Computed values

Task: estimate the GFN1-xTB (tight binding) result for NaAg4Br5 (C2/m) (+2.4% biaxial strain in the (001) plane).
Answer: electron band mass 0.53 m_e

Task: estimate the PW91 result for SrAl2TiO6 (R32, rhombohedral) (P = 2.5 GPa) (remark: doubtful).
Answer: electron band mass 1.49 m_e

Q: What does GGA-PBEsol give for CsGeI2Br (Pmmm, orthorhombic) (+2% [100] uniaxial strain) (remark: doubtful)?
A: The electron band mass is 0.19 m_e.

Q: What does PBE+D3 give for ordered Sn0.5Ge0.5Si2N4 (Pm, monoclinic)?
A: The electron band mass is 0.47 m_e.

Q: What does GGA-PBE give for LiMg6CrO8 (P4/mmm, tetragonal) (remark: doubtful: the gap is so narrow that the bands may be inverted)?
A: The electron band mass is 0.67 m_e.

Q: What does revPBE+D3 give for Cd6SSe2Te3 (Cm)?
A: The electron band mass is 0.06 m_e.

Task: estimate the GGA-PBE result for a sheet of MgSnS2.
Answer: electron band mass 0.29 m_e

Q: What does LDA+U give for a two-dimensional (2D) nanosheet of ScCl3 (at the lattice parameters of FeCl3)?
A: The electron band mass is 1.10 m_e.

Task: estimate the LDA result for ordered TlCl0.5Br0.5 (P4/mmm, tetragonal) (remark: doubtful).
Answer: electron band mass 0.18 m_e

Task: estimate the r²SCAN result for HfSn2SiO8 (Pm, monoclinic).
Answer: electron band mass 0.35 m_e

Task: estimate the GGA-PBE result for ScIn2GaO6 (R3, rhombohedral) (-1% [1-100] uniaxial strain).
Answer: electron band mass 0.29 m_e

Q: What does GGA-PBE give for AsTaO4 (Cmmm) (on the lattice of SbTaO4)?
A: The electron band mass is 0.51 m_e.

Q: What does LDA give for Li2SrGeS4 (I-42m, tetragonal) (biaxially strained by -1.6% in the (001) plane)?
A: The electron band mass is 0.39 m_e.

Task: estimate the GGA-PBEsol result for Sr2AlTaO6 (P4/mmm, tetragonal) (remark: doubtful).
Answer: electron band mass 0.40 m_e

Q: What does LDA give for Ca4AsBiO (I4mm, tetragonal)?
A: The electron band mass is 0.21 m_e.

Q: What does GGA-PBE give for SrBiCuS3 (Cmcm, orthorhombic) (remark: doubtful)?
A: The electron band mass is 0.37 m_e.

Q: What does r²SCAN give for wolframite-type ScTaO4 (P2/c, monoclinic) (+1.5% [001] uniaxial strain) (remark: doubtful)?
A: The electron band mass is 2.21 m_e.

Task: estimate the GGA-PBEsol result for a sheet of In2ClBr (+3% biaxial strain in its plane).
Answer: electron band mass 0.30 m_e

Task: estimate the LDA+U result for Sr2TiSnO6 (Amm2, orthorhombic) (remark: doubtful).
Answer: electron band mass 0.68 m_e

Q: What does GGA-PBEsol give for a two-dimensional (2D) nanosheet of PbBi2Te4?
A: The electron band mass is 0.09 m_e.

Q: What does GGA-PBEsol give for ZnBi2SiO6 (R3, rhombohedral)?
A: The electron band mass is 0.58 m_e.

Task: estimate the GGA-PBEsol result for ordered Hf1.5Zr1.5GeO8 (C2, monoclinic) (remark: doubtful).
Answer: electron band mass 1.37 m_e

Q: What does GGA-PBEsol give for ordered Zr0.25Hf0.75O2 (C222, orthorhombic) (biaxially strained by -1% in the (010) plane)?
A: The electron band mass is 0.62 m_e.

Task: estimate the GGA-PBEsol result for ordered Sn1.5Ge0.5SiN4 (Imm2, orthorhombic) (under +2.25% shear between [001] and [010]).
Answer: electron band mass 0.18 m_e